Simulation summary

Within r2SCAN+U, CsIn2NpBr6 in R3 is found to have a nearest neighbours (Np–Br) of 2.89 Å, a nearest neighbours (In–Br) of 3.21 Å and a nearest neighbours (Cs–Br) of 3.57 Å.
Y3ONS2 in C2/m was studied in r²SCAN, where its distance to the next valence band equals 0.05 eV.